Calculated properties

With PBE+D3(BJ), we obtain for trigonal WMo3S5Se3 in P3m1 ((0001) biaxial strain, ε_∥ = +1.6%, ε_⊥ = 0) a mean nearest-neighbor separation of 2.446 Å, a d_min(Mo–first shell) of 2.412 Å and a distance from Mo to its farthest first-shell neighbor of 2.532 Å.
Calculations on an ultrathin sheet of ordered InSe0.5S0.5 with PBEsol yield a mean nearest-neighbor separation of 2.575 Å, a geometric thickness (center to center of the outermost atoms) of 5.246 Å, an a of 3.908 Å and an average In-site bond length (4 nearest neighbors) of 2.623 Å.
With PBE, we obtain for monoclinic SnSi2O6 in C2 (with the lattice vectors of GeSi2O6) a mean nearest-neighbor separation of 1.672 Å and an average Sn-site bond length (4 nearest neighbors) of 1.941 Å.
With PBEsol, we obtain for tetragonal ZrCo2Si2 in I4/mmm ((001) biaxial strain, ε_∥ = +3%, ε_⊥ = 0) a mean nearest-neighbor separation of 2.394 Å, a d_min(Co–first shell) of 2.256 Å and a distance from Co to its farthest first-shell neighbor of 2.256 Å.